r2SCAN+rVV10 predicts that bis(cyclopentadienyl)dihydridomolybdenum adsorbed on bare Pt(111) slab (lateral cell area: 1.07 nm²) (remark: its electronic state is in doubt; the adsorbed molecule has a nearly broken bond) has a minimum Mo(molecule)–Pt(surface) distance of 2.51 angstrom, a minimum C(molecule)–Pt(surface) distance of 2.09 angstrom, a minimum H(molecule)–Pt(surface) distance of 1.75 angstrom, a maximum fractional increase in the molecule's Mo-C bond length upon adsorption of 95 % and a net charge of the adsorbed molecule by Bader charge analysis of 0.73 e.